Calculated properties

At the r2SCAN+rVV10 level, MgCp2 adsorbed on hydroxylated bixbyite In2O3(111), with 3.4 bridging OH per nm² (associative (non-dissociative) adsorption at 0.56 nm⁻²) (remark: partly dissociated, with a bond stretched by over 18%; a bond of the surface opens) shows a deformation energy of the surface of 1.12 eV, a deformation energy of the adsorbate of 1.68 eV, an interaction energy of the deformed adsorbate and surface of -4.27 eV and a nonlocal dispersion term of the adsorption energy of -0.55 eV.
According to PBE0-D3(BJ) on r2SCAN+rVV10 geometries, the reaction Si-H + H2 → Si-H + H2 of one molecule with one Si-H bond in amorphous hydrogenated silicon-rich nitride (SiN:H) with 13 atomic percent hydrogen (simulation cell Si52N56H16) (for one typical 1.49 Å Si–H bond, with the attacked Si bonded to 1 H, 1 N and 2 Si, and the leaving H to 1 Si) (remark: the glass is a bond-switching model) has a calculated gap of the cell at Γ (before the molecule comes) of 4.08 eV, a calculated gap of the cell at Γ (with the molecule beside it, before it reacts) of 4.07 eV, a calculated gap of the cell at Γ (at the transition state) of 4.02 eV and a calculated gap of the cell at Γ (in the product) of 4.08 eV.
According to r2SCAN+rVV10, Hf(NEtMe)4 adsorbed on bare Si0.5Ge0.5(100), with buckled dimers (p(2×2)) (associative (non-dissociative) adsorption at 0.41 nm⁻²) (remark: one random arrangement of the alloy) has a shortest bond from adsorbate Hf to surface Ge of 3.01 Å, a shortest bond from adsorbate N to surface Si of 1.87 Å, a largest change in Hf-N bond length on adsorption of 0.345 Å, a largest change in C-N bond length on adsorption of 0.055 Å and a largest change in C-H bond length on adsorption of -0.014 Å.
At the LDA level, HfO2 (polar orthorhombic, No. 29) doped with Si and Ti on 3.12% and 3.12% of the cation sites respectively (zero stress, one Hf30SiTiO64 SQS supercell, best unconstrained minimum-energy path found for switching 32 f.u.) (remark: not checked against measurements) shows a switching barrier of 38.4 meV per formula unit.
According to r2SCAN on r2SCAN+rVV10 geometries, a surface Hf atom (bonded to 3 O and 4 F, and to Cl of the adsorbate; 2.7 Å below the adsorbate-free surface's top heavy atom) beside intact adsorbed HCl on amorphous HfO2 surface at a coverage of 6.7 F atoms per nm² (surface coverage 0.84 nm⁻²) (remark: one small patch, and a learned potential made the glass; the surface is metastable, as it has a lower form; at best metastable, as a reacted form is lower) has a Bader charge of Hf (ground state) of 2.69 e and a Bader charge of Hf (with the core hole, counting its charge) of 2.85 e.
According to PBE0-D3(BJ)/SMD//B3LYP-D4, the aqueous cleavage of the Si-N bond of Si(CH3)(OH)2-NHSiH3 (a cluster model of SiCN) by F⁻ with NH4⁺ (3 further explicit waters, etchant at 1 mol/L, its parts already together, associative path) (remark: this method missed its lab check) has a Gibbs energy of the product complex relative to the separated reactants (25 °C) of -11.4 kJ/mol.
According to r2SCAN+rVV10, the ligand transfer O* + NbCl5 → O-NbCl4* + Cl*, which hands Cl to a top Ga atom (originally bonded to 3 O) on bare (010) surface of β-Ga2O3 (1.37 nm² surface cell) (remark: the surface is metastable, as it has a lower form) has a Cl-Ga distance at the transition state (a bond that the reaction forms) of 2.20 Å, a Nb-O distance at the transition state (a bond that the reaction forms) of 1.88 Å, a Nb-Cl distance at the transition state (a bond that the reaction breaks) of 2.75 Å and a lower bound on the transition state's imaginary frequency of 27 cm-1.
According to PBEsol on rescaled r2SCAN geometries, hexagonal IrAl3 (P6_3/mmc) has a bulk density of states at the Fermi level of 0.249 states/(eV atom).
At the DD-r2SCAN level, substitutional zinc paired with a hydrogen interstitial in Si-I (lowest-energy configuration for each charge state) shows a lowest principal value of the elastic dipole (positive if it expands the crystal) (charge 0) of 0.2 eV, a middle principal value of the elastic dipole (positive if it expands the crystal) (charge 0) of 8.7 eV and a highest principal value of the elastic dipole (positive if it expands the crystal) (charge 0) of 9.5 eV.
At the r²SCAN level, an aluminum-for-silicon substitution paired with a boron-for-carbon substitution in zinc-blende SiC (lowest-energy configuration for each charge state) (remark: not checked against measurements) shows a lowest principal value of the elastic dipole (positive if it expands the crystal) (charge -1, Fermi level at the valence band top) of 5.9 eV, a middle principal value of the elastic dipole (positive if it expands the crystal) (charge -1, Fermi level at the valence band top) of 14.9 eV and a highest principal value of the elastic dipole (positive if it expands the crystal) (charge -1, Fermi level at the valence band top) of 14.9 eV.
At the r2SCAN+rVV10 level, a (001)-oriented ferroelectric PbZr0.5Ti0.5O3 film (P4mm) sandwiched between short-circuited iridium-terminated IrAl(001) electrodes (17 cation planes thick, ending in (Zr,Ti)O2, ordered alloy, CsCl-type IrAl strained to fit the film, abrupt single-domain model, at the interface that the polarization points toward) (remark: not checked against measurements; the electrode is strained by up to 5.7%) shows an areal density of contacts from the film's Zr to the electrode's Ir of 12.6 per nm², a shortest length of contacts from the film's Zr to the electrode's Ir of 2.76 Å, a mean length of contacts from the film's Zr to the electrode's Ir of 2.76 Å, an areal density of contacts from the film's Zr to the electrode's Al of 3.1 per nm², a shortest length of contacts from the film's Zr to the electrode's Al of 3.35 Å and a mean length of contacts from the film's Zr to the electrode's Al of 3.35 Å.
At the DD-PBE0 level, N-doped amorphous Ga-Zn-O (one N_O, Ga:Zn = 1:2) (O site, originally CN = 4 with r(Ga–O) = 1.89, 1.95 Å and r(Zn–O) = 2.09, 2.15 Å) (remark: a learned potential made the glass; not checked against measurements, and a related check on crystals missed; a single hole may be bound too weakly; one site in one model; may include the glass's own relaxation) shows a transition level below conduction band (+1/0) of 1.17 eV, a transition level below conduction band (0/-1) of 1.70 eV, a transition level above valence band (+1/0) of 2.84 eV and a transition level above valence band (0/-1) of 2.30 eV.
At the HSE06 level, a magnesium-for-zirconium substitution paired with a tantalum-for-zirconium substitution in m-ZrO2 (charge -2, spin 1/2, about C1 symmetry, nucleus: Mg with 6 O at 2.04 to 2.28 Å, part of the defect, 3.17 Å from the atom with the most spin) (remark: the isotropic part lacks core polarization) shows an isotropic ²⁵Mg hyperfine coupling a of -1.17 MHz and an axial ²⁵Mg hyperfine coupling b (A∥ = a + 2b) of -0.13 MHz.
At the PBEsol level, the band of the antisymmetric Si-O stretch of O bonded to two Si and Y (one mode per cell) at the reacting site after the step Y-O-H* + HfCl4 → Y-O-HfCl3* + HCl (earlier: YCp3 binds at O-H and loses Cp as CpH, then H2O replaces the grafted group's Cp with OH, releasing CpH (twice)) on α-cristobalite SiO2(101) surface with 4.9 single silanol groups per nm² (cell area 1.6 nm²) (remark: another conformer than in r2SCAN+rVV10; one OH had gained or lost an atom beforehand, which the equation doesn't show; the product may have lower forms) shows a mean length of the stretching bonds of 1.658 Å.
At the RPBE on rescaled PBEsol geometries level, the (331) cubic TiN surface (Fm-3m) (unreconstructed vicinal of Ti-terminated (111), edge termination lowest in energy in PBEsol at midpoint chemical potentials, minimum coordination 3 (on Ti), Δn_N = +0.67 per period relative to crystal and terraces) (remark: not checked against measurements) shows a work function of 3.69 eV. In the lab, TiN (Fm-3m) shows a work function of 4.7 eV.
At the ωB97X-D3(BJ) level, gaseous Ti(NHtBu)(OMe)3⁻ (doublet, anion of: (tert-butylamido)trimethoxotitanium) shows a Hirshfeld charge on the Ti atom of 0.46 e, a Hirshfeld charge on the tert-butylamido ligand of -0.35 e, a least positive Hirshfeld charge on one methoxo ligand of -0.40 e, a most positive Hirshfeld charge on one methoxo ligand of -0.36 e, a Hirshfeld spin population on the Ti atom of 0.89 and a Hirshfeld spin population on the tert-butylamido ligand of 0.05.
At the r²SCAN level, zinc impurity atoms dissolved in hexagonal MoP (P-6m2) (chemical potentials bounded by the elemental phases or spontaneous vacancy formation, competing compounds not considered) (remark: this method missed its lab check) shows an equilibrium activation energy of diffusion by P vacancies, from its most stable site (Mo-rich) of 3.75 eV and an equilibrium activation energy of diffusion by P vacancies, from its most stable site (P-rich) of 5.98 eV.
At the RPBE//rev-vdW-DF2 level, CH3 adsorbed on Si-terminated IrSi(011) (axes b < a < c) precovered with 8.9 CH3 per nm² (surface cell area 1.57 nm²) (remark: the same calculation in rev-vdW-DF2 missed its lab check on clean surfaces; the layer has a lower arrangement that the search missed) shows an adsorption energy (negative if bound) of -0.49 eV and a change in adsorption energy from the clean surface (positive if weaker) of 1.81 eV.
According to PBE0-D3(BJ) on r2SCAN+rVV10 geometries, the reaction P-O + CH3OH → P-OCH3 + H-O of one molecule with one P-O bond in BPSG with an atomic ratio B:P:Si = 3:2:14 (modeled as Si28B6P4O75) (for cleavage of one typical 1.57 Å bond between the P under attack (bound to 4 O) and the departing O (bound to 1 P and 1 Si, bond angle 163°)) (remark: the glass is a bond-switching model) has a calculated gap of the cell at Γ (before the molecule comes) of 7.81 eV, a calculated gap of the cell at Γ (with the molecule beside it, before it reacts) of 6.43 eV and a calculated gap of the cell at Γ (in the product) of 7.73 eV.
At the HSE06 level, a hafnium-for-aluminum substitution paired with a nitrogen-for-oxygen substitution in corundum (Al2O3) (charge -1, spin 1/2, about C1 symmetry, nucleus: O with 3 Al at 1.81 to 2.05 Å and 1 Hf at 2.21 Å, 2.21 Å from the atom with the most spin) shows a principal ¹⁷O hyperfine value (smallest in size) of -8.45 MHz, a principal ¹⁷O hyperfine value (middle in size) of -9.25 MHz, a principal ¹⁷O hyperfine value (largest in size) of -20.3 MHz and a core-polarization part of the isotropic ¹⁷O hyperfine coupling of 1.85 MHz.
At the r2SCAN+rVV10 level, a niobium-for-arsenic substitution in monoclinic As2Se3 (4e site, 3-fold Se coordination, ⟨d⟩ = 2.43 Å) (remark: the spin is unsure) shows a unpaired electrons (charge +2) of 0.0, a unpaired electrons (charge +1) of 1, a unpaired electrons (charge 0) of 2, a unpaired electrons (charge -1) of 1, a unpaired electrons (charge -2) of 0.0 and a local moment on the Nb atom (charge +1, in its PAW sphere) of 0.65 μB.
At the r²SCAN level, helium diffusing interstitially in hexagonal VSi2 (P6_222) (highest TS for [001] diffusion, He coordination: 1 V + 1 Si) (remark: rough, from a coarse k-mesh) shows a relaxation volume of 9.3 Å³.
According to HSE06 ΔSCF on r2SCAN+rVV10 geometries, a Cl atom (bonded to Al, and to Zn of the surface; Cl-Al 2.46 Å, Cl-surface Zn 2.63 Å) of intact adsorbed AlCl3 on hydroxylated wurtzite ZnO(0001) surface with 5.6 OH per nm² in bridge sites (surface coverage 0.92 nm⁻²) (remark: not checked against measurements; the slab has an unscreened polarization field; partly dissociated, with a bond stretched by over 18%; at best metastable, as a reacted form is lower; a bond of the surface opens) has a core-level Cl 2p3/2 binding-energy shift (relative to Cl bonded to Al in gaseous AlCl3) of -5.13 eV.
According to dielectric-dependent range-separated hybrid r2SCAN, the Ni_W-V_Se defect pair in a free-standing 2H-WSe2 monolayer has a most stable charge with Fermi level in mid gap of 0.00 e, a highest stable charge of 1 e and a lowest stable charge of -1 e.
At the r²SCAN level, oxygen vacancy near the a-La2O3/a-SiO2 interface (mixed La/Si coordination (2 La, 1 Si), 0.5 Å inside a-La2O3 from interface 1) (remark: one site in one model; shallow levels aren't counted; a nearby site is lower; a lower state of another sort isn't counted; a lower structure may be missing) shows a stable charge with the Fermi level at the VBM of amorphous La2O3 of 2 e and a stable charge with the Fermi level at the CBM of amorphous La2O3 of 0.00 e.
At the RPBE level, isolated Pt_ad on Cu(111) (biaxial tension, ε = 1.5%) (remark: the same calculation in r2SCAN+rVV10 missed its lab check on metal adatoms) shows an adsorption energy from the free atom (negative if bound) of -3.841 eV.
According to r2SCAN+rVV10//rev-vdW-DF2, the reaction HCHO* → HCO* + H* on Rh(111) precovered with 1.3 hfac per nm² (1.57 nm² cell, hfac: hexafluoroacetylacetonate) (remark: the same calculation in rev-vdW-DF2 missed its lab check on clean surfaces' barriers; any barrier to entering the layer is left out; the slab's lower magnetic state isn't used) has an energy of the transition state relative to the gas-phase reactant of -1.34 eV.
According to r²SCAN, Mg on Ga's site next to interstitial Li in wurtzite GaN (P63mc) (charge 0) (remark: such values missed their lab check) has an initial-state N 1s binding-energy shift from the perfect crystal (one atom 1.7 Å from the defect's centre) of -0.41 eV, an initial-state N 1s binding-energy shift from the perfect crystal (mean over 2 atoms 2.0 Å from the defect's centre) of -0.56 eV, an initial-state N 1s binding-energy shift from the perfect crystal (mean over 2 atoms 2.9 Å from the defect's centre) of 0.22 eV, an initial-state N 1s binding-energy shift from the perfect crystal (one atom 3.1 Å from the defect's centre, the lower in value of 2 sorts there) of -0.87 eV, an initial-state N 1s binding-energy shift from the perfect crystal (one atom 3.1 Å from the defect's centre, the higher in value of 2 sorts there) of 0.15 eV and an initial-state N 1s binding-energy shift from the perfect crystal (one atom 3.8 Å from the defect's centre) of -0.01 eV.
According to binary-encounter-Bethe (BEB) theory on G0W0 levels//ωB97X-D3(BJ), gaseous RhOBr (name: bromooxorhodium) (remark: not checked against measurements) has a total electron-impact ionization cross section at 10 eV of 0.0156 Å², a total electron-impact ionization cross section at 12 eV of 0.660 Å², a total electron-impact ionization cross section at 15 eV of 2.23 Å², a total electron-impact ionization cross section at 20 eV of 4.78 Å², a total electron-impact ionization cross section at 30 eV of 8.05 Å² and a total electron-impact ionization cross section at 50 eV of 10.7 Å².
According to HSE06, Ti on Al's site next to Y on Al's site in wurtzite AlN (P63mc) (charge -1, spin 1, about Cs symmetry, nucleus: Y with 5 N at 2.12 to 2.80 Å, part of the defect, 3.11 Å from the atom with the most spin) (remark: hardly checked against measurements for such a metal; the isotropic part lacks core polarization) has an isotropic ⁸⁹Y hyperfine coupling a of 1.35 MHz and an axial ⁸⁹Y hyperfine coupling b (A∥ = a + 2b) of -0.43 MHz.
According to r2SCAN+rVV10, a substrate-free (100) film of beta-Ga2O3 (C2/m) made up of 6 cationic layers (subsurface-doped with 1 Sc for Ga per 35 Å² cell (second cation layer), 2×1, clean, cell for indices 12.2 × 3.0 × 5.8 Å) (remark: this method missed its lab check) has a segregation energy from the film's middle (negative if favorable) of -0.059 eV per Sc.
At the optB86b-vdW level, a 5-layer stack of InSe in AbbA CaaC AbbA CaaC AbbA stacking (sites lettered from the bottom, anions in capitals) (remark: not checked against measurements; sensitive to the choice of valence shells) shows an interlayer binding energy (per interface) of 18.83 meV/Å².